DFT results

vdW-DF2 gives AlCl3 on an otherwise clean Cu(100) surface (undissociated, 0.99 molecules/nm²) a shortest bond from adsorbate Al to surface Cu of 2.66 Å.